Simulation summary

Within GGA-PBEsol, carobbiite (KF) (-1% uniaxial deformation along [001]) (remark: doubtful) is found to have a direction-averaged hole mass mh (harmonic mean) of 2.654 m₀.
Within TPSS, a 2D sheet of Bi1 In1 Sn1 Te4 (biaxially strained in plane by +1.5%) is found to have a direction-averaged hole mass mh (harmonic mean) of 0.257 m₀.
A 2D sheet of O1 Se3 W2 was studied in GGA-PBEsol, where its direction-averaged hole mass mh (harmonic mean) equals 1.346 m₀.
Hf1 O8 Sr1 Ta2 in Cm, monoclinic ((001)-plane biaxial strain: +1.5%) was studied in GGA-PBE (remark: doubtful), where its direction-averaged hole mass mh (harmonic mean) equals 3.594 m₀.